DFT results

PBE0-D3(BJ)/SMD//B3LYP-D4 predicts that Si–N bond cleavage in SiF3-NHSiH3 (silicon nitride cluster model) via acid hydrolysis with aqueous H3O⁺ (4 further explicit waters, etchant at 1 mol/L, associative path) (remark: this method missed its lab check; probably too high, as the hydronium must stay beside the bond; ωB97M-V's Si-N barriers are far below those from measured etch rates) has an activation free energy at 25 °C (largest rise from the reactants or any earlier minimum) of 41.2 kJ/mol and a common logarithm of the transition-state theory (TST) rate per bond per second in 1 molar etchant at 25 °C of 5.6.

ωB97M-V/C-PCM//B3LYP-D4 gives HF2⁻ attack on a Sn(OH)3-OSn(OH)3 cluster representing SnO2 with Sn–O bond rupture in aqueous medium (4 further explicit waters, etchant at 1 mol/L, an alternative to the lowest path found, a path on which the metal first binds the new group) (remark: this method missed its lab check; the metal has fewer neighbors than in many solids, so may react far more easily than its film; the metal may hold too few waters; ωB97M-V's barriers on metals are below measured ones; forms with a further bridge, which can be much lower, were left out) an activation free energy at 25 °C (largest rise from the reactants or any earlier minimum) of 65.4 kJ/mol.

PBE0-D3(BJ)/SMD//B3LYP-D4 gives the aqueous cleavage of the V-O bond of VO(OH)2-OVO(OH)2 (a cluster model of V2O5) by HF (3 further explicit waters, etchant at 1 mol/L, an alternative to the lowest path found, a path on which the metal first binds the new group) (remark: this method missed its lab check; the metal has fewer neighbors than in many solids, so may react far more easily than its film; the metal may hold too few waters; ωB97M-V's barriers on metals are below measured ones; forms with a further bridge, which can be much lower, were left out) an activation free energy at 25 °C (largest rise from the reactants or any earlier minimum) of 63.4 kJ/mol.

ωB97M-V/C-PCM//B3LYP-D4 gives the aqueous oxidation of the Ge-Si bond of GeH2-Si on an edge of a ten-atom cage cut from silicon and capped with H, as on a (100) face, with Si elsewhere (a cluster model of SiGe) by peracetic acid (3 further explicit waters, etchant at 1 mol/L, multistep oxidation) (remark: this method missed its lab check; ωB97M-V's barriers for Ge and SiGe are far above those from measured etch rates) an activation free energy at 25 °C (largest rise from the reactants or any earlier minimum) of 126.1 kJ/mol and a common logarithm of the transition-state theory (TST) rate per bond per second in 1 molar etchant at 25 °C of -9.3.

LC-ωPBE-D3(BJ)/SMD//B3LYP-D4 gives the breaking of the Ga-Sb bond in a cluster model of GaSb, GaCl2(H2O)-SbH2, on reaction with H3PO4 in the aqueous phase (3 further explicit waters, etchant at 1 mol/L, a path on which the metal first binds the new group) (remark: this method missed its lab check; the metal has fewer neighbors than in many solids, so may react far more easily than its film; the metal may hold too few waters; ωB97M-V's barriers on metals are below measured ones) an activation free energy at 25 °C (largest rise from the reactants or any earlier minimum) of 71.6 kJ/mol and a common logarithm of the transition-state theory (TST) rate per bond per second in 1 molar etchant at 25 °C of 0.3.

PBE0-D3(BJ)/SMD//B3LYP-D4 gives the aqueous cleavage of the Si-O bond of Si(OH)2-O in the ring Si(OH)2O(SiH2O)2 (a cluster model of strained SiO2) by two HF (3 further explicit waters, etchant at 1 mol/L, its parts already together, an alternative to the lowest path found, associative path) (remark: this method missed its lab check) an activation free energy at 25 °C (largest rise from the reactants or any earlier minimum) of 60.7 kJ/mol.

PBE0-D3(BJ)/SMD//B3LYP-D4 gives H2O attack and B-N bond breaking in B(NH2)2-NHB(NH2)2 (cluster representing boron nitride), in water (3 further explicit waters, in pure water, an alternative to the lowest path found, associative path) (remark: this method missed its lab check) an activation free energy at 25 °C (largest rise from the reactants or any earlier minimum) of 93.5 kJ/mol.

ωB97M-V/C-PCM//B3LYP-D4 gives OH⁻ attack on an AlF2(H2O)-NHAl(OH)2(H2O) cluster representing AlN with Al–N bond rupture in aqueous medium (3 further explicit waters, etchant at 1 mol/L, hydrolysis) (remark: this method missed its lab check; the metal has fewer neighbors than in many solids, so may react far more easily than its film; the metal may hold too few waters; ωB97M-V's barriers on metals are below measured ones; forms with a further bridge, which can be much lower, were left out) an activation free energy at 25 °C (largest rise from the reactants or any earlier minimum) of 26.7 kJ/mol and a common logarithm of the transition-state theory (TST) rate per bond per second in 1 molar etchant at 25 °C of 8.1.

r²SCAN-D4/SMD//B3LYP-D4 predicts that Si–Si bond cleavage by water in the Si cluster model SiF3-Si(OH)3 in the aqueous phase (3 further explicit waters, in pure water, associative path) (remark: this method missed its lab check) has an activation free energy at 25 °C (largest rise from the reactants or any earlier minimum) of 90.5 kJ/mol and a log10 of the pseudo-first-order Eyring rate constant per bond in s⁻¹ at 25 °C in pure water of -3.1.

ωB97M-V/SMD//B3LYP-D4 predicts that the aqueous cleavage of the Ge-Ge bond of Ge(OGeH3)3-GeH3 (a cluster model of germanium under its native oxide) by HF (3 further explicit waters, etchant at 1 mol/L, associative path) (remark: this method missed its lab check; ωB97M-V's barriers for Ge and SiGe are far above those from measured etch rates) has an activation free energy at 25 °C (largest rise from the reactants or any earlier minimum) of 156.8 kJ/mol, a common logarithm of the transition-state theory (TST) rate per bond per second in 1 molar etchant at 25 °C of -14.7 and a dilute-limit log k at 25 °C (k = second-order Eyring rate constant per bond in M⁻¹ s⁻¹) of -14.7.

ωB97M-V/SMD//B3LYP-D4 gives the aqueous cleavage of the Si-N bond of Si(NH2)F2-N(SiH3)2 (a cluster model of silicon nitride) by HF2⁻ with NH4⁺ (3 further explicit waters, etchant at 1 mol/L, its parts already together, associative path) (remark: this method missed its lab check; probably overstates the barrier, as another protonated group would leave first; ωB97M-V's Si-N barriers are far below those from measured etch rates) an activation free energy at 25 °C (largest rise from the reactants or any earlier minimum) of 41.8 kJ/mol and a common logarithm of the transition-state theory (TST) rate per bond per second with 1 molar pre-associated etchant at 25 °C of 5.5.

ωB97M-V/SMD//B3LYP-D4 gives the aqueous cleavage of the Si-As bond of SiF3-AsH2 (a cluster model of arsenic-doped silicon) by F⁻ (3 further explicit waters, etchant at 1 mol/L, associative path) (remark: this method missed its lab check) an activation free energy at 25 °C (largest rise from the reactants or any earlier minimum) of 47.8 kJ/mol and a common logarithm of the transition-state theory (TST) rate per bond per second in 1 molar etchant at 25 °C of 4.4.